First-principles data

Ag$_2$MnSnSe$_4$ [I$\bar{4}$2m], in the Ag$_2$CdSnSe$_4$ lattice
functional: HSE
theoretical band gap: 0.8 eV

YSc3C2 [R-3m]
functional: LDA (VWN)
remark: doubtful: it includes the strain energy of another functional's geometry
ΔE$_{mix}$ vs. R$\bar{3}$m Y$_2$C and R$\bar{3}$m Sc$_2$C: 17.45 meV atom⁻¹

Ti2SiSb3 [P-4m2]
functional: r²SCAN-L
atomic volume: 20 Å3/atom

Pb$_2$CdSeS$_2$ [C2/c]
functional: r²SCAN
remark: doubtful: the cell and its end members may not have kept one structure
ΔE$_{mix}$ vs. Immm Pb$_2$CdS$_3$ and Immm Pb$_2$CdSe$_3$: 2.982 meV atom⁻¹